PBEsol run on La2Bi (100) (space group I4/mmm), slab thickness = 6.9 Å finished: surface energy = 0.9 J/m²
r²SCAN+SOC run on ZrWC2 (11-20) (space group P-6m2), slab thickness = 7.7 Å (remark: doubtful: it includes the strain energy of another functional's geometry) finished: surface energy = 3.4 J/m²